Calculated properties

aqueous conversion of [Zn(H3SiO4)(OH)(H2O)4] (octahedral, singlet, ligand bound by 1 O, protonated at O ×3) to [Zn(H3SiO4)(OH)(H2O)2] (tetrahedral, singlet, ligand bound by 1 O, protonated at O ×3), balanced by liquid water; ligand, in any protonation state: silicate / r²SCAN-D4/SMD//B3LYP-D4 with no outer waters (remark: not checked against measurements) / standard Gibbs energy change (ΔG°, 25 °C): -2.2 kJ/mol
amorphous Al2O3 with 7.2 OH per 100 Å² of surface, reaction OH* + PhCOOH → C7H5O2* + H2O (PhCOOH = benzoic acid), 1.11 nm² cell / rev-vdW-DF2//r²SCAN+rVV10 (remark: not checked against measurements; one patch of a glass that a learned potential made; the slab has a lower form) / energy of the adsorbed products relative to the separated reactants: -1.07 eV
gaseous Si(CH3)3(N(CH3)2), 10 Pa in 100 Pa of N2 / unimolecular rate theory on r²SCAN-D4//PBE0-D3(BJ) (remark: the same calculation in ωB97M-V missed its lab check on main-group rates; faster routes may be missing) / upper-limit log10 k_tot (k_tot in s⁻¹), single-step unimolecular dissociation, all channels, 100 °C: -24.1 / upper-limit log10 k_tot (k_tot in s⁻¹), single-step unimolecular dissociation, all channels, 200 °C: -14.8 / upper-limit log10 k_tot (k_tot in s⁻¹), single-step unimolecular dissociation, all channels, 300 °C: -8.8 / upper-limit log10 k_tot (k_tot in s⁻¹), single-step unimolecular dissociation, all channels, 400 °C: -4.6 / lower bound on decomposition temperature T_dec, defined by a total one-step unimolecular rate of 0.01 s⁻¹: 480 °C
S in place of one Ta atom 2.2 Å below the Ta(110) surface / BEEF-vdW on rescaled rev-vdW-DF2 geometries (remark: the same calculation in rev-vdW-DF2 missed its lab check on pure metals) / S-for-Ta substitutional energy with μ(S) = E(H2S, gas) − E(H2, gas) and μ(Ta) = E(solid Ta) per atom: 0.31 eV / segregation energy E_seg with respect to the same type of site at a depth of 4.6 Å (negative if this site is favoured): -0.10 eV
gaseous MoCl3(NEt2), name: trichloro(diethylamido)molybdenum / r²SCAN-D4//ωB97X-D3(BJ) (remark: not checked against measurements) / IE_v: 7.45 eV / AIE: 7.12 eV / VEA: 1.03 eV / adiabatic electron affinity: 1.93 eV / vertical detachment energy of the anion: 2.70 eV
cristobalite-like GeSe2 in I-42d, Si on Se's site, with the pure elements as reservoirs / HSE06 hybrid DFT (remark: not checked against measurements) / formation energy (EF = Eg/2): 2.34 eV / equilibrium charge state for a mid-gap Fermi level: 0.00 e / formation energy at the VBM for charge state +2: 1.14 eV / formation energy at the VBM for charge state 0: 2.34 eV / formation energy at the VBM for charge state -2: 5.44 eV
the reaction CCCHO* → CHCC* + O* on Rh(211) / rev-vdW-DF2 / breaking C-O bond distance at the TS: 1.94 Å / TS imaginary mode frequency with a frozen slab (absolute value): 424 cm⁻¹ / net atomic Bader charges summed over the adsorbate in the transition state: -1.16 e / ΔE_ZPE‡ for the forward reaction: -0.08 eV
ZrCl4 on a clean silicon (100) surface, p(2×2) reconstruction with asymmetric (buckled) dimers, coverage 0.85 per nm², reacted: split into ZrCl2 (on Si) and 2 × Cl (on Si), 2 Zr-Cl bonds opened / RPBE-D3//r²SCAN+rVV10 (remark: the same calculation in r2SCAN+rVV10 missed its lab check; other products may be lower) / reactive adsorption energy from the gas (negative if exothermic): -2.14 eV